Simulation summary

Crystal  Symmetry  System  Theory  Remark  Valence band maximum below the vacuum level [eV]
monoclinic HfO2  P21/c  (001) surface, 5.2 Å film  DFT-PBE  doubtful: the cells may differ in a second way, such as a distortion that only some of them made, so their differences needn't come from the stated change  7.12